DFT results

- InGaP2 (space group P3m1, trigonal): PBE0@PBE theoretical VBM–CBM gap 2.13 eV [measured: Ga0.5In0.5P (alloy, F-43m): band gap = 1.9 eV (298 K, direct, random alloy (disordered Ga/In))]